DFT results

| formula | space group | system | functional | calculated band gap [eV] |
|---|---|---|---|---|
| CuIn0.1Al0.9Te2 | I-42d | random alloy | HSE06 | 2.02 |
| VMo0.25P0.75O5 | P4/n | random alloy | HSE06 | 1.66 |
| ordered Hf0.75Zr0.25Se2 | R-3m | - | r2SCAN+rVV10 | 0.62 |
| MgxZn1−xSiAs2 (x = 0.367) | I-42d | random-alloy phase | HSE06 | 1.80 |
| MoxCr1−xTe2 (x = 0.938) | P6_3/mmc | random-alloy phase | HSE06 | 0.85 |
| CoxMg1−xCrO4 (x = 0.25) | Cmcm | random-alloy phase | HSE06 | 2.87 |
| CrRhSnO6 | P4_2nm | - | r²SCAN | 0.00 |
| NiMgGeO4 | Fd-3m | random-alloy phase | HSE06 | 4.19 |